Simulation summary

| Formula | System | Method | Remark | Result |
|---|---|---|---|---|
| organosilicate glass (SiCOH) with two methyl groups to three Si (modelled as Si27C18O45H54) | reaction Si-CH3 + H2S → Si-SH + CH4 of one molecule with one Si-CH3 bond, at one 1.83 Å bond picked for a low transition state, with the attacked Si bonded to 3 O and 1 C, and the leaving C to 3 H and 1 Si at angles of 111°, 111° and 111° to the bond, with the molecule beside it, before it reacts | r²SCAN+rVV10 | the glass is a bond-switching model | interatomic distance from the attacked Si center to the leaving-group C 1.84 Å; d(Si–S) between the attacked atom and the S from the molecule 3.86 Å; r(S_mol···H_transferred) 1.34 Å; distance between the leaving C and the transferred H 2.99 Å |
| bridged organosilica glass (SiCOH) with 25% CH₂ and 75% O bridges (simulated as Si₃₂C₁₆O₄₈H₃₂) | reaction Si-C + HF → Si-F + H-C of one molecule with one Si-C bond, molecule in place ahead of cleavage of one typical 1.86 Å bond, between the attacked Si center with 2 O and 2 C ligands and a leaving C connected to 2 H and 2 Si at 108, 110 and 118 degrees to that bond | r²SCAN+rVV10 | the glass is a bond-switching model | interatomic distance from the attacked Si center to the leaving-group C 1.86 Å; d(Si–F) between the attacked atom and the F from the molecule 5.73 Å; r(F_mol···H_transferred) 0.95 Å; distance between the leaving C and the transferred H 5.33 Å |